compound  space group  theory  remark  mixing energy relative to W and Ta in the Pm$\bar{3}$n structure [meV per atom]
Ta5W3  R32  HSE12s  doubtful: it includes the strain energy of another functional's geometry  20.32